First-principles data

encounter complex in the gas-phase protolytic reaction of TiI4 with CH3SH yielding Ti(CH3S)I3 and HI, multiplicity: singlet
functional: ωB97X-D3(BJ)
Ti-I distance (bond that the reaction breaks): 2.55 Å
Ti-I Mayer bond order (bond that the reaction breaks): 1.20
H-S distance (bond that the reaction breaks): 1.34 Å
H-S Mayer bond order (bond that the reaction breaks): 0.94
Ti-S distance (bond that the reaction forms): 2.62 Å
Ti-S Mayer bond order (bond that the reaction forms): 0.51